Relaxed structures from a DFT study of an O vacancy near the interface of amorphous La2O3 on amorphous SiO2

They can include metastable forms and reference structures, such as a clean host or a free molecule. Learned potentials proposed many of the starting structures, and made any amorphous part.

A reaction's end (H2La36O123Si35), relaxed in r2SCAN:
196
Lattice="11 0 0 0 11 0 0 0 26.0342" pbc="T T T"
Si 1.343 3.88 0.108
O 5.64 8.128 0.217
O 0.877 8.208 0.27
La 1.274 0.811 0.489
O 7.349 10.867 0.501
O 9.901 0.446 0.84
La 8.687 3.007 0.819
O 0.087 3.25 0.917
O 2.703 3.368 0.914
La 10.298 6.445 0.911
O 2.988 10.402 1.04
La 2.779 7.141 1.314
O 6.05 3.356 1.613
O 8.788 4.969 2.245
O 5.354 10.697 2.34
La 7.164 9.036 2.376
O 0.949 6.077 2.547
O 9.41 8.293 2.537
O 8.571 2.075 2.922
La 6.479 5.414 2.882
O 4.122 5.911 2.897
O 1.191 0.636 2.967
La 9.967 0.012 3.316
O 2.613 8.378 3.319
La 2.698 4.098 3.367
La 3.223 10.65 3.411
La 6.382 1.574 3.483
O 6.409 7.595 4.045
La 0.18 7.524 4.237
O 7.788 10.44 4.159
La 9.542 3.977 4.32
O 3.556 2.186 4.372
O 6.891 4.003 4.55
O 0.962 3.918 4.933
La 4.005 7.389 4.911
O 10.252 1.703 4.998
O 10.393 9.473 5.318
O 9.516 6.132 5.487
La 1.415 1.699 5.648
O 3.73 5.123 5.583
O 6.281 1.436 5.779
La 8.123 8.509 5.83
O 3.287 10.043 5.829
O 1.77 7.398 5.99
La 5.355 3.56 6.307
La 8.55 1.018 6.414
La 1.713 5.199 6.929
H 5.473 8.022 6.896
La 1.476 9.474 7.172
O 7.548 10.233 7.433
O 8.793 3.117 7.502
O 1.666 2.796 7.602
La 5.056 10.584 7.57
O 10.693 0.379 7.788
La 8.832 5.646 7.89
O 8.955 7.909 7.966
O 6.352 4.922 8.06
O 5.185 1.966 8.307
O 0.026 5.163 8.58
O 2.902 10.803 8.557
H 2.44 7.863 8.686
O 3.091 5.069 8.898
La 10.654 2.673 9.026
La 4.824 6.65 9.133
La 9.411 9.893 9.159
La 7.096 2.961 9.309
La 3.18 2.43 9.402
O 5.121 9.073 9.649
O 8.891 1.361 10.001
O 8.609 4.569 10.162
La 1.385 5.805 10.456
O 0.284 8.989 10.478
O 1.21 3.455 10.695
La 2.783 9.718 10.7
O 6.195 6.531 11.126
O 2.672 1.029 11.168
O 3.301 7.108 11.157
O 8.513 9.815 11.373
O 4.182 3.691 11.498
O 6.551 2.314 11.567
La 6.386 8.832 11.593
La 8.557 1.108 12.223
La 8.103 5.355 12.166
Si 5.407 3.101 12.392
O 4.897 10.476 12.367
O 10.715 6.26 12.593
La 10.375 8.787 12.587
La 2.03 2.519 12.655
La 4.337 6.042 12.844
O 0.011 1.387 12.981
O 1.663 9.587 13.05
O 1.974 5.03 13.133
O 8.861 3.32 13.249
O 6.043 4.373 13.162
O 8.249 7.644 13.325
O 4.663 2.021 13.404
Si 4.802 0.403 13.657
Si 0.609 5.609 13.783
O 5.745 7.719 13.866
O 9.542 10.626 14.041
Si 10.645 0.728 14.428
O 3.432 0.113 14.479
O 6.188 0.25 14.545
Si 2.136 10.129 14.476
O 10.799 4.46 14.62
Si 7.2 7.75 14.564
Si 9.511 3.445 14.709
O 0.999 6.787 14.889
O 0.957 0.061 15.153
O 10.029 2.006 15.288
O 3.571 6.307 15.413
O 2.557 8.848 15.399
O 7.409 9.092 15.467
O 7.498 6.523 15.602
O 8.36 4.047 15.706
Si 2.266 7.311 15.739
Si 6.76 10.5 15.874
O 5.709 4.732 16.166
Si 7.312 5.11 16.336
Si 4.295 5.374 16.592
O 7.846 0.419 16.659
O 3.177 4.253 16.948
O 5.495 10.28 16.87
O 2.12 7.244 17.356
O 1 2.868 17.725
O 4.534 6.371 17.845
O 7.657 5.182 17.936
Si 8.299 1.167 18.012
O 9.91 1.332 18.136
O 7.595 2.618 18.167
Si 2.404 3.527 18.173
Si 3.38 7.393 18.383
O 3.935 8.889 18.447
Si 5.196 9.881 18.398
O 3.414 2.382 18.688
Si 10.783 2.549 18.756
O 9.8 3.837 18.908
Si 8.179 3.964 18.87
O 6.526 9.162 19.033
O 4.819 0.206 19.252
O 7.829 0.375 19.331
O 1.962 4.577 19.338
Si 3.77 1.283 19.814
O 2.946 6.933 19.845
Si 7.589 9.939 19.986
O 0.405 2.186 20.22
O 9.038 9.245 20.214
O 2.431 0.512 20.298
O 7.656 4.096 20.398
Si 2.518 5.532 20.515
Si 1.109 1.014 21.104
O 4.42 2.116 21.051
O 3.81 4.762 21.089
O 0.319 8.234 21.148
O 0.026 10.831 21.201
Si 10.241 9.429 21.306
O 6.813 10.152 21.382
O 1.485 5.96 21.698
Si 4.399 3.501 21.886
Si 7.458 3.853 21.977
Si 1.325 7.514 22.198
O 2.839 8.149 22.195
O 5.881 3.887 22.35
O 1.646 1.554 22.538
O 8.015 2.406 22.486
O 9.526 9.379 22.743
O 8.141 5.039 22.822
Si 6.294 10.119 22.875
O 4.733 9.734 23.085
O 3.528 3.307 23.241
Si 3.843 8.406 23.415
O 6.383 0.579 23.564
O 0.792 7.792 23.696
O 7.145 9.044 23.731
Si 2.464 2.172 23.802
O 4.878 7.224 23.766
Si 7.551 1.691 23.88
Si 8.725 8.714 23.95
O 8.956 7.14 24.087
Si 8.265 5.681 24.301
O 8.809 0.9 24.55
O 1.376 2.953 24.731
O 0.915 10.367 24.71
O 3.367 1.293 24.817
O 2.994 8.693 24.782
O 6.96 2.725 24.941
Si 1.287 8.845 24.892
O 6.802 5.95 24.991
O 9.152 4.894 25.349
Si 5.465 6.852 25.262
O 9.162 9.351 25.364
La 4.848 3.542 25.772
O 1.324 5.451 25.914
Si 8.803 10.873 25.854
O 4.45 5.814 25.961
La 4.86 10.513 26.001

A reaction's end (H2La36O123Si35), relaxed in r2SCAN under constraints:
196
Lattice="11 0 0 0 11 0 0 0 26.0342" pbc="T T T"
O 4.51 5.859 0.009
Si 1.436 3.815 0.064
O 5.684 8.167 0.227
O 0.917 8.129 0.281
La 1.341 0.733 0.492
O 7.391 10.91 0.498
O 9.943 0.511 0.812
La 8.684 3.032 0.81
La 10.525 6.191 0.76
O 2.758 3.256 0.886
O 0.113 3.425 0.914
O 3.029 10.244 1.057
La 2.937 7.317 1.391
O 6.131 3.446 1.578
O 8.87 5.038 2.2
O 5.383 10.804 2.326
O 1.129 6.105 2.47
La 7.184 9.146 2.458
O 9.424 8.593 2.833
O 1.25 0.673 2.921
O 8.608 2.162 2.911
La 6.52 5.535 2.901
O 4.183 5.98 2.958
La 9.993 0.095 3.316
La 2.729 4.18 3.32
O 2.678 8.427 3.446
La 3.273 10.706 3.434
La 6.383 1.7 3.464
La 0.291 7.596 4.101
O 6.461 7.689 4.087
O 7.827 10.601 4.207
O 3.64 2.277 4.317
La 9.566 4.011 4.311
O 6.849 4.097 4.542
O 0.963 3.954 4.836
O 10.261 1.74 5.043
La 3.982 7.399 5.16
O 9.57 6.174 5.444
O 10.563 9.575 5.359
La 1.473 1.704 5.587
O 3.658 5.173 5.635
O 6.302 1.555 5.733
La 8.438 8.535 5.709
O 2.968 10.425 5.835
O 1.634 7.403 5.976
La 5.282 3.551 6.296
La 8.469 1.028 6.392
La 1.564 5.193 6.876
H 5.381 7.874 7.087
La 1.361 9.517 7.156
O 8.738 3.141 7.525
O 7.575 10.22 7.452
O 1.661 2.79 7.568
H 3.444 8.259 7.561
La 4.966 10.38 7.711
O 10.666 0.369 7.867
La 8.754 5.657 7.887
O 9.124 7.917 7.889
O 6.258 4.896 8.079
O 5.139 1.905 8.323
O 10.926 5.129 8.583
O 2.869 10.827 8.715
O 2.898 5.296 8.846
La 10.61 2.63 8.974
La 4.775 6.646 9.096
La 9.35 9.89 9.145
La 7.029 2.947 9.307
La 3.118 2.268 9.396
O 5.132 9.104 9.699
O 8.85 1.38 10.026
O 8.488 4.641 10.16
La 1.279 5.736 10.477
O 0.33 8.906 10.464
O 1.163 3.401 10.684
La 2.731 9.73 10.815
O 3.192 7.154 11.091
O 6.112 6.559 11.165
O 2.644 1.01 11.266
O 8.503 9.802 11.383
O 4.131 3.674 11.461
O 6.513 2.319 11.591
La 6.367 8.837 11.642
La 8.53 1.114 12.231
La 8.022 5.349 12.182
Si 5.343 3.1 12.387
O 4.844 10.457 12.415
O 10.632 6.246 12.643
La 10.335 8.764 12.583
La 1.976 2.539 12.681
La 4.275 6.071 12.789
O 10.983 1.368 13.011
O 1.919 5.052 13.106
O 1.603 9.579 13.101
O 8.843 3.323 13.248
O 5.952 4.383 13.164
O 8.191 7.647 13.326
O 4.602 2.023 13.408
Si 4.747 0.409 13.687
Si 0.563 5.601 13.804
O 5.691 7.699 13.889
O 9.511 10.596 14.048
O 3.38 0.115 14.516
Si 10.603 0.702 14.45
Si 2.089 10.123 14.525
O 6.139 0.269 14.57
O 10.801 4.415 14.635
Si 7.151 7.74 14.575
Si 9.488 3.429 14.712
O 0.966 6.767 14.915
O 0.906 0.045 15.203
O 9.97 1.981 15.297
O 3.54 6.285 15.41
O 2.524 8.833 15.427
O 7.364 9.091 15.461
O 7.47 6.52 15.614
O 8.34 4.047 15.701
Si 2.24 7.29 15.757
Si 6.719 10.497 15.883
O 5.692 4.711 16.161
Si 7.289 5.1 16.337
Si 4.275 5.351 16.579
O 7.815 0.396 16.677
O 3.163 4.224 16.939
O 5.457 10.259 16.875
O 2.107 7.217 17.375
O 0.992 2.836 17.727
O 4.523 6.343 17.836
O 7.644 5.161 17.934
Si 8.287 1.141 18.025
O 9.898 1.309 18.136
O 7.582 2.591 18.181
Si 2.4 3.494 18.168
Si 3.375 7.359 18.394
Si 5.191 9.848 18.405
O 3.933 8.853 18.472
O 3.419 2.354 18.68
Si 10.773 2.523 18.758
O 9.788 3.811 18.912
Si 8.166 3.944 18.869
O 6.535 9.133 19.012
O 4.825 0.174 19.263
O 7.839 0.341 19.348
O 1.961 4.541 19.336
Si 3.766 1.251 19.805
O 2.954 6.887 19.856
Si 7.599 9.893 19.979
O 0.399 2.159 20.221
O 9.048 9.194 20.21
O 2.421 0.476 20.264
O 7.63 4.094 20.388
Si 2.512 5.488 20.52
Si 1.107 0.974 21.085
O 4.406 2.074 21.054
O 3.789 4.711 21.112
O 0.343 8.206 21.159
O 0.019 10.796 21.179
Si 10.25 9.389 21.302
O 6.821 10.076 21.376
O 1.477 5.92 21.699
Si 4.387 3.451 21.9
Si 7.441 3.867 21.969
Si 1.343 7.472 22.206
O 2.866 8.089 22.21
O 5.867 3.852 22.357
O 1.663 1.485 22.521
O 8.037 2.441 22.488
O 9.543 9.348 22.744
O 8.084 5.099 22.781
Si 6.314 10.091 22.874
O 4.755 9.7 23.092
O 3.53 3.235 23.263
Si 3.873 8.367 23.426
O 6.409 0.571 23.518
O 0.807 7.738 23.706
Si 2.484 2.071 23.798
O 4.924 7.2 23.791
O 7.171 9.046 23.76
Si 7.565 1.689 23.86
Si 8.753 8.718 23.977
O 8.981 7.142 24.133
Si 8.272 5.683 24.277
O 8.831 0.903 24.517
O 1.379 2.812 24.747
O 0.935 10.299 24.732
O 3.385 1.177 24.797
O 3.018 8.642 24.785
O 6.953 2.699 24.933
Si 1.317 8.779 24.903
O 6.837 5.943 25.03
O 9.188 4.821 25.237
Si 5.514 6.871 25.297
O 9.2 9.378 25.376
La 4.898 3.6 25.77
O 1.507 5.368 25.771
Si 8.842 10.906 25.844
La 4.913 10.531 26.003

A reaction's end (H2La36O123Si35), relaxed in r2SCAN:
196
Lattice="11 0 0 0 11 0 0 0 26.0342" pbc="T T T"
Si 1.364 3.873 0.037
La 4.869 10.439 0.054
O 5.721 8.076 0.247
O 0.922 8.173 0.339
La 1.324 0.857 0.463
O 7.392 10.825 0.552
O 9.959 0.405 0.806
La 8.72 2.965 0.772
O 2.731 3.33 0.802
O 0.119 3.273 0.88
La 10.311 6.399 0.915
O 3 10.452 1.099
La 2.793 6.974 1.338
O 6.109 3.229 1.5
O 8.777 4.939 2.196
La 7.221 8.946 2.373
O 5.378 10.521 2.429
O 0.912 6.071 2.572
O 9.479 8.224 2.592
La 6.452 5.287 2.719
O 8.604 2.014 2.841
O 1.314 0.954 2.932
O 4.073 5.663 2.891
La 10.061 0.032 3.286
La 2.659 3.722 3.315
O 2.749 8.248 3.345
La 6.365 1.5 3.415
La 3.118 10.594 3.502
O 6.387 7.477 3.987
O 4.076 2.15 4.086
La 0.204 7.53 4.214
La 9.545 3.87 4.316
O 7.937 10.233 4.302
O 6.899 4.031 4.491
La 3.998 7.048 4.838
O 0.947 3.593 4.883
O 0.382 9.811 4.866
O 10.057 1.58 5.062
O 3.554 4.853 5.548
O 9.989 5.781 5.632
La 1.196 1.415 5.845
O 6.391 1.432 5.755
La 7.709 8.539 5.879
O 1.868 7.292 6.032
O 3.023 10.657 6.017
La 5.323 3.449 6.149
La 8.49 1.002 6.58
La 1.437 5.066 6.742
H 5.362 8.108 6.739
La 1.271 9.308 7.098
O 9.386 8.098 7.431
O 8.782 3.212 7.471
O 7.368 10.123 7.481
O 10.69 0.195 7.689
O 1.507 2.763 7.72
La 4.89 10.546 7.687
La 8.881 5.753 7.889
O 6.257 4.981 8.055
O 5.008 1.938 8.26
O 10.943 5.254 8.61
O 2.925 9.608 8.614
O 2.886 5.319 8.848
La 4.799 6.715 9.133
La 10.551 2.797 9.16
La 7.019 3 9.193
La 9.346 9.729 9.162
La 3.171 2.898 9.373
O 5.435 8.98 9.588
O 8.791 1.333 9.85
O 8.649 4.41 10.097
H 8.644 7.378 10.341
La 1.208 5.989 10.478
O 0.299 8.883 10.455
O 1.148 3.637 10.724
O 2.58 1.165 10.868
La 2.655 9.752 10.862
O 3.18 7.248 11.1
O 6.007 6.465 11.15
O 8.509 9.954 11.412
O 6.52 2.446 11.492
O 4.136 3.795 11.51
La 6.45 8.799 11.574
La 8.066 5.419 12.017
La 8.525 1.196 12.138
O 4.861 10.479 12.322
Si 5.385 3.179 12.376
La 2.017 2.553 12.574
O 10.69 6.28 12.625
La 10.228 8.768 12.583
La 4.268 6.095 12.824
O 0.003 1.455 12.945
O 1.51 9.62 13.09
O 8.848 3.419 13.191
O 5.988 4.426 13.192
O 1.94 5.038 13.19
O 4.631 2.031 13.307
O 8.181 7.619 13.349
Si 4.754 0.416 13.605
Si 0.576 5.635 13.826
O 5.678 7.733 13.871
O 9.494 10.697 13.979
O 3.336 0.169 14.373
Si 10.59 0.795 14.386
O 6.094 0.273 14.55
Si 2.039 10.186 14.49
Si 7.125 7.751 14.58
Si 9.444 3.514 14.676
O 10.738 4.522 14.674
O 0.967 6.837 14.907
O 0.886 0.142 15.161
O 9.945 2.06 15.233
O 3.535 6.378 15.431
O 2.501 8.921 15.412
O 7.369 9.125 15.422
O 8.271 4.078 15.668
O 7.41 6.57 15.667
Si 2.227 7.376 15.756
Si 6.694 10.509 15.859
O 5.639 4.752 16.179
Si 7.241 5.126 16.341
Si 4.237 5.42 16.6
O 7.781 0.417 16.652
O 3.105 4.312 16.945
O 5.443 10.239 16.859
O 2.081 7.314 17.372
O 0.97 2.887 17.719
O 7.606 5.162 17.938
O 4.482 6.399 17.868
Si 8.273 1.152 17.998
O 9.885 1.334 18.079
O 7.556 2.594 18.162
Si 2.375 3.542 18.168
Si 3.334 7.423 18.412
Si 5.185 9.88 18.405
O 3.912 8.908 18.513
O 3.408 2.39 18.624
Si 10.748 2.542 18.732
O 9.759 3.822 18.9
Si 8.137 3.942 18.861
O 6.522 9.164 19.028
O 4.839 0.235 19.225
O 7.861 0.349 19.331
O 1.959 4.545 19.382
Si 3.77 1.305 19.763
O 2.873 6.941 19.858
Si 7.591 9.92 19.992
O 2.434 0.526 20.241
O 0.365 2.155 20.192
O 9.03 9.204 20.242
O 7.612 4.059 20.388
Si 2.512 5.527 20.539
O 4.412 2.15 20.995
Si 1.105 0.992 21.057
O 3.849 4.807 21.085
O 0.312 8.187 21.21
O 0.051 10.784 21.151
Si 10.248 9.4 21.318
O 6.803 10.136 21.384
O 1.493 5.922 21.747
Si 4.404 3.514 21.858
Si 7.459 3.799 21.968
Si 1.327 7.474 22.258
O 2.845 8.101 22.252
O 8.019 2.339 22.444
O 5.885 3.846 22.372
O 1.64 1.523 22.494
O 8.171 4.976 22.797
O 9.549 9.414 22.766
Si 6.297 10.08 22.884
O 4.744 9.682 23.11
O 3.507 3.303 23.193
Si 3.858 8.361 23.464
O 6.384 0.54 23.576
O 7.164 9.005 23.723
Si 2.455 2.155 23.751
O 4.889 7.174 23.815
O 0.812 7.753 23.762
Si 7.576 1.636 23.852
Si 8.747 8.687 23.938
O 8.997 7.112 23.995
Si 8.325 5.65 24.258
O 8.814 0.828 24.539
O 1.355 2.95 24.661
O 0.947 10.325 24.747
O 3.364 1.286 24.771
O 3.03 8.654 24.844
O 7.02 2.707 24.89
O 6.876 5.934 24.97
Si 1.318 8.809 24.957
O 9.224 4.875 25.302
Si 5.534 6.806 25.286
O 9.159 9.284 25.383
La 4.882 3.461 25.673
O 1.371 5.449 25.887
Si 8.831 10.821 25.861
O 4.571 5.742 26.022

A reaction's end (H2La36O123Si35), relaxed in r2SCAN:
196
Lattice="11 0 0 0 11 0 0 0 26.0342" pbc="T T T"
Si 1.346 3.874 0.038
La 4.888 10.393 0.08
O 5.676 8.04 0.234
O 0.944 8.172 0.335
La 1.342 0.851 0.481
O 7.407 10.81 0.595
La 8.713 2.964 0.738
O 9.982 0.394 0.801
O 2.719 3.334 0.792
O 0.113 3.284 0.908
La 10.316 6.42 0.892
O 3.008 10.447 1.13
La 2.814 6.955 1.322
O 6.129 3.182 1.512
O 8.764 4.941 2.186
La 7.242 8.854 2.435
O 5.379 10.452 2.409
O 9.542 8.26 2.531
O 0.904 6.046 2.57
O 8.64 1.995 2.801
O 4.117 5.635 2.836
O 1.333 0.942 2.946
La 6.478 5.161 2.878
La 2.67 3.717 3.275
O 2.776 8.233 3.333
La 10.071 10.984 3.272
La 6.423 1.371 3.359
La 3.137 10.568 3.522
O 4.089 2.108 4.038
O 6.484 7.366 4.043
La 9.682 3.83 4.179
La 0.203 7.542 4.187
O 7.932 10.241 4.235
O 6.95 3.81 4.607
O 0.976 3.567 4.844
La 4.026 7.033 4.833
O 0.459 9.826 4.873
O 10.039 1.575 5.045
O 3.558 4.81 5.482
O 10.115 5.715 5.61
O 6.23 1.153 5.731
La 1.189 1.392 5.84
O 1.871 7.287 5.979
La 7.561 8.572 6.03
La 5.157 3.169 6.058
O 2.924 10.786 6.225
La 8.388 1.068 6.482
La 1.475 5.077 6.693
La 1.295 9.241 7.101
H 6.712 6.805 7.533
O 8.771 3.149 7.619
O 9.448 8.095 7.65
O 1.701 2.814 7.677
La 8.989 5.744 7.734
O 7.513 10.25 7.65
La 4.843 10.586 7.7
O 10.727 0.376 7.784
H 6.132 5.469 7.804
O 5.727 4.618 8.119
O 5.129 1.925 8.304
O 10.971 5.183 8.598
O 2.953 9.116 8.627
O 2.836 5.514 8.882
La 10.738 2.679 9.073
La 4.588 7.113 9.175
La 9.406 9.896 9.172
La 7.106 2.949 9.302
La 3.345 3.118 9.317
O 5.288 9.32 9.832
O 8.33 4.811 10.037
O 8.964 1.445 10.084
La 1.168 6.067 10.442
O 0.258 8.825 10.575
O 2.581 1.239 10.7
O 1.202 3.696 10.674
La 2.701 9.844 10.857
O 6.025 6.739 11.208
O 3.149 7.366 11.192
O 8.55 9.886 11.44
O 4.185 3.831 11.543
O 6.553 2.438 11.614
La 6.369 9.001 11.757
La 7.988 5.465 12.115
La 8.58 1.209 12.277
Si 5.405 3.217 12.442
La 2.036 2.595 12.469
O 4.698 10.577 12.458
O 10.642 6.311 12.624
La 10.314 8.83 12.695
La 4.262 6.176 12.824
O 0.062 1.512 13.048
O 1.59 9.816 13.12
O 8.875 3.464 13.22
O 6.009 4.498 13.211
O 1.919 5.078 13.161
O 4.619 2.126 13.411
O 8.183 7.672 13.375
Si 4.72 0.517 13.74
Si 0.563 5.676 13.807
O 5.677 7.775 13.962
O 9.544 10.751 14.057
Si 10.638 0.853 14.483
O 3.364 0.286 14.604
O 6.131 0.32 14.568
Si 7.144 7.79 14.626
Si 2.08 10.28 14.574
Si 9.463 3.57 14.712
O 10.741 4.592 14.708
O 0.968 6.914 14.855
O 0.892 0.167 15.283
O 9.954 2.121 15.293
O 3.515 6.391 15.417
O 2.525 8.951 15.411
O 7.404 9.173 15.446
O 8.271 4.122 15.685
O 7.447 6.613 15.707
Si 2.224 7.409 15.741
Si 6.72 10.55 15.888
O 5.646 4.8 16.175
Si 7.245 5.167 16.368
Si 4.233 5.448 16.592
O 7.812 0.457 16.665
O 3.114 4.33 16.946
O 5.462 10.283 16.874
O 2.068 7.337 17.357
O 0.965 2.922 17.73
O 4.475 6.438 17.849
Si 8.284 1.184 18.021
O 7.598 5.191 17.965
O 9.893 1.361 18.115
O 7.563 2.623 18.166
Si 2.381 3.561 18.168
Si 3.323 7.452 18.399
Si 5.179 9.907 18.414
O 3.9 8.94 18.491
O 3.404 2.397 18.614
Si 10.753 2.578 18.756
O 9.757 3.854 18.921
Si 8.134 3.966 18.881
O 6.509 9.184 19.041
O 4.831 0.253 19.243
O 7.848 0.373 19.339
O 1.978 4.563 19.386
Si 3.757 1.325 19.769
O 2.872 6.965 19.846
Si 7.584 9.942 20
O 2.421 0.544 20.24
O 0.371 2.192 20.213
O 9.023 9.225 20.236
O 7.595 4.062 20.4
Si 2.519 5.554 20.54
O 4.387 2.18 20.996
Si 1.098 1.01 21.067
O 3.854 4.842 21.104
O 0.035 10.808 21.149
O 0.3 8.209 21.205
Si 10.237 9.421 21.317
O 6.808 10.165 21.393
O 1.486 5.946 21.735
Si 4.389 3.537 21.873
Si 7.448 3.794 21.98
O 2.831 8.127 22.235
Si 1.316 7.495 22.252
O 8.012 2.331 22.444
O 5.875 3.844 22.388
O 1.637 1.524 22.506
O 8.172 4.969 22.796
O 9.533 9.428 22.762
Si 6.285 10.1 22.888
O 4.73 9.704 23.083
O 3.482 3.322 23.2
Si 3.856 8.377 23.44
O 6.367 0.554 23.591
O 7.15 9.028 23.732
Si 2.444 2.164 23.765
O 4.901 7.197 23.765
O 0.805 7.766 23.758
Si 7.57 1.637 23.858
Si 8.732 8.697 23.935
O 8.971 7.12 23.976
Si 8.31 5.656 24.252
O 8.797 0.826 24.561
O 1.327 2.943 24.669
O 3.361 1.304 24.782
O 3.037 8.654 24.829
O 0.962 10.332 24.75
O 7.026 2.726 24.882
O 6.854 5.923 24.952
Si 1.327 8.815 24.953
Si 5.504 6.788 25.246
O 9.218 4.892 25.298
O 9.159 9.279 25.379
La 4.884 3.448 25.691
O 1.351 5.449 25.879
O 4.5 5.721 25.915
Si 8.835 10.81 25.881

A reaction's end (H2La36O123Si35), relaxed in r2SCAN:
196
Lattice="11 0 0 0 11 0 0 0 26.0342" pbc="T T T"
Si 1.392 3.881 0.071
La 4.911 10.461 0.058
O 5.734 8.098 0.245
O 0.963 8.199 0.342
La 1.377 0.854 0.522
O 7.433 10.852 0.533
La 8.749 2.979 0.742
O 9.998 0.435 0.799
O 2.764 3.335 0.826
O 0.152 3.302 0.939
La 10.36 6.429 0.881
O 3.046 10.436 1.135
La 2.843 7.036 1.359
O 6.129 3.247 1.51
O 8.818 4.979 2.159
La 7.282 8.97 2.378
O 5.429 10.571 2.401
O 0.957 6.094 2.55
O 9.555 8.292 2.567
O 8.646 2.06 2.819
La 6.514 5.291 2.782
O 4.138 5.737 2.909
O 1.359 0.89 3.003
La 10.079 0.037 3.292
La 2.747 3.807 3.321
La 6.416 1.521 3.408
O 2.792 8.288 3.389
La 3.244 10.612 3.54
O 6.506 7.457 3.937
O 4.089 2.172 4.114
La 9.683 3.91 4.185
La 0.262 7.569 4.192
O 7.945 10.328 4.251
O 6.949 4.014 4.555
O 1.006 3.669 4.833
La 4.11 7.103 4.881
O 10.095 1.668 5.043
O 0.221 9.788 4.977
O 3.597 4.893 5.55
O 10.062 5.806 5.613
O 6.338 1.41 5.751
La 1.251 1.475 5.794
La 7.683 8.591 5.924
H 5.327 9.058 5.869
O 1.915 7.355 6.032
O 2.883 10.743 6.084
La 5.292 3.409 6.176
La 8.456 1.077 6.482
La 1.466 5.137 6.731
H 6.315 6.857 7.042
La 1.27 9.332 7.118
O 7.476 10.235 7.541
O 8.673 3.193 7.587
O 1.647 2.831 7.671
O 9.3 8.063 7.66
La 4.897 10.531 7.708
O 10.684 0.363 7.799
La 8.892 5.715 7.755
O 5.047 1.738 8.355
O 5.495 4.479 8.462
O 10.897 5.194 8.578
O 2.947 9.419 8.638
O 2.759 5.483 8.869
La 10.68 2.695 9.074
La 4.778 6.678 9.205
La 9.331 9.883 9.167
La 6.999 2.942 9.306
La 3.339 3.059 9.306
O 5.517 8.983 9.611
O 8.931 1.387 10.065
O 8.337 4.782 10.056
La 1.153 6.028 10.456
O 0.23 8.782 10.545
O 1.146 3.661 10.668
O 2.549 1.182 10.755
La 2.613 9.778 10.855
O 3.171 7.277 11.177
O 6.022 6.556 11.251
O 8.499 9.831 11.417
O 6.529 2.434 11.625
O 4.135 3.796 11.566
La 6.332 8.876 11.666
La 7.966 5.369 12.153
La 8.534 1.149 12.255
O 4.732 10.517 12.371
La 1.996 2.546 12.468
Si 5.359 3.175 12.458
O 10.61 6.277 12.656
La 10.253 8.774 12.683
La 4.212 6.115 12.872
O 0.02 1.434 13.025
O 1.526 9.687 13.129
O 8.851 3.376 13.235
O 1.885 5.04 13.176
O 5.951 4.432 13.272
O 8.127 7.635 13.342
O 4.583 2.043 13.385
Si 4.71 0.43 13.678
Si 0.531 5.629 13.832
O 5.631 7.744 13.957
O 9.509 10.685 14.057
O 3.347 0.169 14.519
O 6.106 0.246 14.54
Si 10.61 0.786 14.467
Si 7.103 7.752 14.606
Si 2.045 10.193 14.557
Si 9.443 3.496 14.723
O 10.71 4.529 14.714
O 0.936 6.842 14.906
O 0.879 0.112 15.257
O 9.949 2.052 15.298
O 3.494 6.346 15.447
O 2.491 8.892 15.433
O 7.376 9.117 15.458
O 8.248 4.052 15.691
O 7.43 6.549 15.657
Si 2.196 7.353 15.776
Si 6.7 10.508 15.877
O 5.631 4.756 16.201
Si 7.234 5.12 16.358
Si 4.224 5.411 16.62
O 7.784 0.433 16.654
O 5.447 10.258 16.877
O 3.104 4.3 16.98
O 2.058 7.295 17.393
O 0.962 2.889 17.749
O 4.474 6.41 17.87
Si 8.268 1.158 18.011
O 7.606 5.168 17.951
O 9.878 1.336 18.114
O 7.551 2.599 18.181
Si 2.369 3.536 18.201
Si 3.322 7.424 18.421
Si 5.177 9.88 18.418
O 3.897 8.913 18.504
O 3.399 2.382 18.656
Si 10.742 2.544 18.766
O 9.75 3.824 18.931
Si 8.129 3.948 18.88
O 6.511 9.152 19.036
O 4.832 0.226 19.252
O 7.842 0.339 19.328
O 1.956 4.545 19.412
Si 3.768 1.3 19.795
O 2.88 6.941 19.872
Si 7.594 9.906 19.99
O 0.368 2.164 20.223
O 9.042 9.203 20.225
O 2.432 0.524 20.276
O 7.587 4.079 20.398
Si 2.517 5.531 20.562
O 4.413 2.148 21.022
Si 1.104 0.998 21.088
O 3.853 4.806 21.105
O 0.329 8.197 21.209
O 0.044 10.793 21.162
Si 10.253 9.402 21.311
O 6.827 10.118 21.39
O 1.503 5.937 21.77
Si 4.4 3.514 21.884
Si 7.452 3.818 21.98
Si 1.343 7.495 22.266
O 2.864 8.114 22.254
O 8.036 2.365 22.444
O 5.881 3.846 22.4
O 1.638 1.524 22.527
O 8.159 5.006 22.797
O 9.546 9.409 22.753
Si 6.318 10.089 22.89
O 4.763 9.699 23.104
O 3.497 3.307 23.215
Si 3.883 8.376 23.463
O 6.411 0.555 23.565
O 7.179 9.025 23.749
Si 7.6 1.651 23.848
Si 2.458 2.151 23.786
O 4.919 7.192 23.81
O 0.826 7.794 23.766
Si 8.762 8.7 23.947
O 9.007 7.125 24.018
Si 8.333 5.662 24.264
O 8.848 0.852 24.527
O 1.361 2.936 24.707
O 3.385 1.291 24.795
O 3.058 8.673 24.842
O 0.989 10.361 24.769
O 7.039 2.717 24.89
O 6.889 5.939 24.991
Si 1.351 8.841 24.96
O 9.253 4.879 25.283
Si 5.548 6.824 25.291
O 9.206 9.309 25.375
La 4.909 3.491 25.685
O 1.409 5.454 25.891
Si 8.875 10.847 25.852
O 4.567 5.77 26.014
